Simulation summary

rev-vdW-DF2 gives a bilayer of GaSe-type Ga2SSe (Se-Ga-Ga-S from the bottom) on GaS sliding from AbbA BaaB to AbbA CbbC stacking (sites lettered from the bottom, anions in capitals, strained to a common lattice) (remark: not checked against measurements) a lattice parameter a of 3.645 angstrom, a change in the electrostatic potential step (top vacuum minus bottom vacuum) of 2.1 mV and a half the magnitude of the change in 2D out-of-plane polarization on switching of 0.009 pC/m.
rev-vdW-DF2 predicts that a 5-layer stack of InSe in AbbA CaaC AbbA BccB CaaC stacking (sites lettered from the bottom, anions in capitals) (remark: not checked against measurements) has a lattice constant set equal to that of the freestanding monolayer of 4.035 angstrom, an electrostatic potential difference (vacuum above minus vacuum below) of -10.3 mV and a 2D electric polarization along the upward surface normal of -0.091 pC/m.
rev-vdW-DF2 predicts that an antiparallel bilayer of CdCl2 on ZrSe2 sliding from AbC AcB to AbC BaC stacking (sites lettered from the bottom, anions in capitals, strained to a common lattice) (remark: not checked against measurements) has a lattice parameter a of 3.790 angstrom, a change in the electrostatic potential step (top vacuum minus bottom vacuum) of -36.1 mV and a half the magnitude of the change in 2D out-of-plane polarization on switching of 0.160 pC/m.
rev-vdW-DF2 gives a 4-layer GaSe stack in AbbA BccB CaaC AccA stacking order (sites lettered from the bottom, anions in capitals) (remark: not checked against measurements) a lattice constant set equal to that of the freestanding monolayer of 3.783 angstrom, an electrostatic potential difference (vacuum above minus vacuum below) of -46.9 mV and a 2D electric polarization along the upward surface normal of -0.415 pC/m.
rev-vdW-DF2 predicts that an antiparallel bilayer of GaSe-type AlS on GaS sliding from AbbA BaaB to AbbA CbbC stacking (sites lettered from the bottom, anions in capitals, strained to a common lattice) (remark: not checked against measurements) has a lattice parameter a of 3.583 angstrom, a change in the electrostatic potential step (top vacuum minus bottom vacuum) of 26.3 mV, a half the magnitude of the change in 2D out-of-plane polarization on switching of 0.116 pC/m and a peak interlayer shear stress (out of AbbA BaaB stacking) of 272 MPa.
optB86b-vdW gives two MoSSe layers sliding from AbA BcB to AbA CaC stacking, the top one S-Mo-Se and the bottom one Se-Mo-S from below (at -4% biaxial strain, sites lettered from the bottom, anions in capitals) (remark: not checked against measurements) a lattice const. (fixed to the 1L value at this strain) of 3.096 angstrom, a change in the electrostatic potential step (top vacuum minus bottom vacuum) of 119.4 mV, a half the magnitude of the change in 2D out-of-plane polarization on switching of 0.529 pC/m, a single-layer 2D elastic constant C$_{11}$ of 172.1 N/m and a single-layer 2D elastic constant C$_{12}$ of 35.6 N/m.
DFT-LDA gives an antiparallel bilayer of CdI2-type ZnBr2 on ZrSe2 sliding from AbC AcB to AbC BaC stacking (sites lettered from the bottom, anions in capitals, strained to a common lattice) (remark: not checked against measurements) a lattice parameter a of 3.685 angstrom.
rev-vdW-DF2 gives a 5-layer stack of H-MoTe2 in AbA CaC BcB CaC AbA stacking (sites lettered from the bottom, anions in capitals) (remark: not checked against measurements) a lattice constant set equal to that of the freestanding monolayer of 3.523 angstrom, an electrostatic potential difference (vacuum above minus vacuum below) of 0.0 mV and a 2D electric polarization along the upward surface normal of 0.000 pC/m.
r²SCAN+rVV10 gives the SnSSe-on-SnSe$_{2}$ bilayer, with the SnSSe layer ordered S-Sn-Se upward, going from AbC AcB to AbC BaC stacking by sliding (sites lettered from the bottom, anions in capitals, strained to a common lattice) (remark: not checked against measurements) a lattice parameter a of 3.774 angstrom, an equibiaxial strain in the SnSe$_{2}$ layer of -1.08 %, a biaxial strain in the SnSSe layer (S-Sn-Se from the bottom) of 1.02 %, a magnitude of the dipole-induced potential step across an isolated SnSSe layer on this lattice of 0.300 V, a change in the electrostatic potential step (top vacuum minus bottom vacuum) of -42.8 mV and a half the magnitude of the change in 2D out-of-plane polarization on switching of 0.190 pC/m.
rev-vdW-DF2 gives a parallel bilayer of CdI2-type ZnBr2 on SnS2 sliding from AbC AbC to AbC BcA stacking (sites lettered from the bottom, anions in capitals, strained to a common lattice) (remark: not checked against measurements) a lattice parameter a of 3.702 angstrom, a change in the electrostatic potential step (top vacuum minus bottom vacuum) of -34.4 mV and a half the magnitude of the change in 2D out-of-plane polarization on switching of 0.152 pC/m.
r²SCAN+rVV10 predicts that a bilayer of BiTeI (Te-Bi-I from the bottom) on BiTeI (I-Bi-Te from the bottom) sliding from AcB CbA to AcB AcB stacking (sites lettered from the bottom, anions in capitals) (remark: not checked against measurements) has a lattice constant set equal to that of the freestanding monolayer of 4.352 angstrom, a magnitude of the dipole-induced potential step across an isolated BiTeI layer on this lattice of 0.380 V, an interlayer binding energy (in AcB AcB stacking) of 15.55 meV/Å², a sliding barrier (out of AcB AcB stacking) of 32.29 meV per unit cell, a sliding barrier per area (out of AcB AcB stacking) of 1.968 meV/Å² and a sliding barrier (out of AcB CbA stacking) of 15.41 meV per unit cell.
r²SCAN+rVV10 predicts that a bilayer of MoSiGeN4 (N-Ge-N-Mo-N-Si-N from the bottom) on MoSiGeN4 (N-Si-N-Mo-N-Ge-N from the bottom) sliding from AbBcBbA BcCaCcB to AbBcBbA CaAbAaC stacking (sites lettered from the bottom, anions in capitals) (remark: not checked against measurements) has a lattice constant set equal to that of the freestanding monolayer of 2.942 angstrom, a magnitude of the dipole-induced potential step across an isolated MoSiGeN$_{4}$ layer on this lattice of 0.527 V, a change in the electrostatic potential step (top vacuum minus bottom vacuum) of -179.4 mV, a half the magnitude of the change in 2D out-of-plane polarization on switching of 0.794 pC/m, an interlayer binding energy of 27.01 meV Å⁻² and a barrier height along the sliding path of 15.27 meV per unit cell.
rev-vdW-DF2 predicts that a parallel two-layer stack of CdCl$_{2}$ on HfSe$_{2}$ during interlayer slip from the AbC AbC state to the AbC BcA state (sites lettered from the bottom, anions in capitals, strained to a common lattice) (remark: not checked against measurements) has a lattice parameter a of 3.766 angstrom, a change in the electrostatic potential step (top vacuum minus bottom vacuum) of -37.1 mV and a half the magnitude of the change in 2D out-of-plane polarization on switching of 0.164 pC/m.
optB86b-vdW predicts that a bilayer of ZrSSe (Se-Zr-S from the bottom) on ZrSSe (S-Zr-Se from the bottom) sliding from AbC AbC to AbC BcA stacking (sites lettered from the bottom, anions in capitals) (remark: not checked against measurements) has a lattice constant set equal to that of the freestanding monolayer of 3.708 angstrom.
optB86b-vdW predicts that parallel bilayer WSi$_{2}$N$_{4}$, AbBcBbA BcCaCcB → AbBcBbA CaAbAaC sliding (at -4% biaxial strain, sites lettered from the bottom, anions in capitals) (remark: not checked against measurements) has a lattice const. (fixed to the 1L value at this strain) of 2.792 angstrom, a change in the electrostatic potential step (top vacuum minus bottom vacuum) of -175.3 mV, a half the magnitude of the change in 2D out-of-plane polarization on switching of 0.776 pC/m, a maximum shear stress along the interlayer sliding path of 392 MPa, a single-layer 2D elastic constant C$_{11}$ of 703.8 N/m and a single-layer 2D elastic constant C$_{12}$ of 235.2 N/m.
rev-vdW-DF2 gives a bilayer of α-In2Se3-type In2Te3 (fourfold side up) on α-In2Se3-type In2Te3 (fourfold side down) sliding from AbBcA BcAaB to AbBcA CaBbC stacking (sites lettered from the bottom, anions in capitals) (remark: not checked against measurements; a layer's own planes slip at some shifts, so it may keep its form only by symmetry) a lattice constant set equal to that of the freestanding monolayer of 4.347 angstrom.
GGA-PBEsol gives α-In$_{2}$Se$_{3}$-type AlGaS$_{2}$Se monolayer, atomic planes S/Al/Se/Ga/S from bottom to top (relaxed from a polar start, fourfold metal below and sixfold above) (remark: not checked against measurements; another form is lower than the polar one) a lattice parameter a of 3.625 angstrom, a geometric thickness (between the outermost planes of atomic centers) of 6.08 angstrom, a Δz of the middle anion above the metals' average of 0.329 angstrom, a 2D electric polarization along the upward surface normal of -13.73 pC/m and an electrostatic potential step ΔV (upper minus lower vacuum) of -1.550 V.
rev-vdW-DF2 gives a bilayer of WSiGeN4 (N-Ge-N-W-N-Si-N from the bottom) on WSi2N4 sliding from AbBcBbA BcCaCcB to AbBcBbA CaAbAaC stacking (sites lettered from the bottom, anions in capitals, strained to a common lattice) (remark: not checked against measurements) a lattice parameter a of 2.933 angstrom, a change in the electrostatic potential step (top vacuum minus bottom vacuum) of -219.8 mV, a half the magnitude of the change in 2D out-of-plane polarization on switching of 0.973 pC/m and a peak interlayer shear stress (out of AbBcBbA BcCaCcB stacking) of 547 MPa.
optB86b-vdW gives the PtSSe-on-SnS$_{2}$ bilayer, with the PtSSe layer ordered Se-Pt-S upward, going from AbC AcB to AbC BaC stacking by sliding (sites lettered from the bottom, anions in capitals, strained to a common lattice) (remark: not checked against measurements) a lattice parameter a of 3.646 angstrom, a change in the electrostatic potential step (top vacuum minus bottom vacuum) of -208.7 mV and a half the magnitude of the change in 2D out-of-plane polarization on switching of 0.924 pC/m.
optB86b-vdW gives a bilayer of GaSe-type In2SeTe (Te-In-In-Se from the bottom) on GaSe-type In2SeTe (Se-In-In-Te from the bottom) sliding from AbbA BaaB to AbbA CbbC stacking (sites lettered from the bottom, anions in capitals) (remark: not checked against measurements) a lattice constant set equal to that of the freestanding monolayer of 4.169 angstrom.
rev-vdW-DF2 gives a bilayer of GaSe-type Ga2SSe (Se-Ga-Ga-S from the bottom) on ZrS2 sliding from AbC AccA to AbC BaaB stacking (sites lettered from the bottom, anions in capitals, strained to a common lattice) (remark: not checked against measurements) a lattice parameter a of 3.676 angstrom, a change in the electrostatic potential step (top vacuum minus bottom vacuum) of -85.9 mV and a half the magnitude of the change in 2D out-of-plane polarization on switching of 0.380 pC/m.
DFT-LDA gives two α-In$_{2}$Se$_{3}$-type In$_{2}$S$_{3}$ layers, the upper one fourfold side down and the lower one fourfold side up, sliding from AcBbA BcCaB to AcBbA CaAbC stacking (at +4% biaxial strain, sites lettered from the bottom, anions in capitals) (remark: not checked against measurements) a lattice const. (fixed to the 1L value at this strain) of 3.977 angstrom, a change in the electrostatic potential step (top vacuum minus bottom vacuum) of -139.5 mV, a half the magnitude of the change in 2D out-of-plane polarization on switching of 0.618 pC/m, a maximum shear stress along the interlayer sliding path of 504 MPa, a single-layer 2D elastic constant C$_{11}$ of 64.5 N/m and a single-layer 2D elastic constant C$_{12}$ of 23.3 N/m.
DFT-LDA predicts that AbbA BccB AbbA BaaB-stacked 4-layer GaS (sites lettered from the bottom, anions in capitals) (remark: not checked against measurements) has a lattice constant set equal to that of the freestanding monolayer of 3.532 angstrom, an electrostatic potential difference (vacuum above minus vacuum below) of 0.0 mV and a 2D electric polarization along the upward surface normal of 0.000 pC/m.
optB86b-vdW predicts that a bilayer of GaSe-type Ga2SSe (S-Ga-Ga-Se from the bottom) on GaSe-type Ga2SSe (Se-Ga-Ga-S from the bottom) sliding from AbbA BccB to AbbA CaaC stacking (sites lettered from the bottom, anions in capitals) (remark: not checked against measurements) has a lattice constant set equal to that of the freestanding monolayer of 3.684 angstrom, a change in the electrostatic potential step (top vacuum minus bottom vacuum) of 16.9 mV, a half the magnitude of the change in 2D out-of-plane polarization on switching of 0.075 pC/m, a single-layer 2D elastic constant C$_{11}$ of 79.4 N/m and a single-layer 2D elastic constant C$_{12}$ of 18.2 N/m.